## (010) orthorhombic LiNiSbO4 surface in Pmc21
r2SCAN+U results
surface energy: 0.55 J/m^2

## (110) zinc blende indium nitride surface
r2SCAN+rVV10 results
IP: 5.33 eV

## tetragonal HgBeTe2 in I-42d, carriers: holes
full matrix elements in PBEsol, on HSE06's bands results
hole mobility calculated with full matrix elements: 160 cm²/(V s)

## rhombohedral LaCo4Sn3Sb9 in R3, temperature: 300
Boltzmann equation in r2SCAN+rVV10 results
average κL at room temperature (BTE, r2SCAN): 4.06 W/(m·K)
worst-direction phonon thermal conductivity kph at room temperature (Boltzmann transport, r2SCAN): 3.91 W/(m·K)
r2SCAN Boltzmann-transport lattice thermal conductivity anisotropy (highest/lowest direction) at room temperature: 1.11
average phonon linewidth-to-frequency ratio at room temperature from the Boltzmann transport equation with r2SCAN: 0.75 %
off-diagonal fraction κOD/κL at room temperature (BTE, r2SCAN): 4.26 %

## triclinic HfWO5 in P-1, start: r²SCAN
GW (G0W0 from r2SCAN) results
calculated band gap: 4.76 eV

## tetragonal Ca3YO4 in I4/mmm
PBEsol results
B0: 128 GPa

## monoclinic Cs2RbGaOS2 in P21/c
r2SCAN results
B0: 21 GPa

## monoclinic GaV2O4F in C2/m, temperature: 300
HSE06 results
four-phonon scattering fraction for heat-carrying phonons at room temperature (BTE, HSE06): 3.6 %
phonon MFP at 50% of cumulative κL at room temperature from the HSE06 Boltzmann transport equation: 44.8 nm